Calculated properties

According to a mean-field microkinetic model on r2SCAN+rVV10//rev-vdW-DF2 (worse than guessing on published processes), thermal ALD of HfN on Hf/N-terminated HfN(100) from Hf(N(CH3)2)3Cp, then (CH3)2NNH2 (doses: 10 Pa for 2 s then 100 Pa for 10 s, with 5 s purges) (remark: this model missed its lab check; the model lacks some of a nitride's states, so a lack of growth may be false; growth from the precursor alone may be false; the model has no sink for the precursor's carbon, so any that stays limits growth; saturation is unsure, as dense layers rebuild the surface; self-limited growth, off the film's composition, with solid C favoured) has a net Hf growth per cycle at 400 °C of 0.16 atoms/nm² and a net N growth per cycle at 400 °C of 0.21 atoms/nm².